Si dangling bond (backed by two O and one Si) with added NH2 near the interface of SiO2 on Si0.75Ge0.25(110) strained to Si, distance from interface 1 into the amorphous SiO$_{2}$: 1.4 Å | r2SCAN meta-GGA (remark: one site in one model; the site was built around H, so may be tight; a lower structure may be missing; not checked against measurements) | NH$_{2}$-radical binding energy (bound if >0), q = 0 before and after binding 4.40 eV | binding energy of NH$_{2}$ (positive for bound) referenced to the free NH$_{2}$ radical, E$_{F}$ at the valence-band maximum of Si$_{0.75}$Ge$_{0.25}$ 4.35 eV | ΔE$_{b}$ (positive if bound) vs. free •NH$_{2}$, E$_{F}$ = (E$_{VBM}$ + E$_{CBM}$)/2 of Si$_{0.75}$Ge$_{0.25}$ 4.40 eV | energy released on binding a free NH$_{2}$ radical, E$_{F}$ at the CBM of Si$_{0.75}$Ge$_{0.25}$ 4.40 eV
Ga dangling bond (backed by three N) with added NH2 near the interface of Al2SiO5 on GaN(0001), d = 0.8 Å into GaN, interface 1: Ga-polar GaN(0001)/Al$_{2}$SiO$_{5}$ | r2SCAN meta-GGA (remark: one site in one model; the site was built around H, so may be tight; a lower structure may be missing; the passivant also bonds to other atoms; not checked against measurements) | binding energy of NH$_{2}$ (positive for bound) referenced to the free NH$_{2}$ radical, E$_{F}$ at the valence-band maximum of GaN 0.86 eV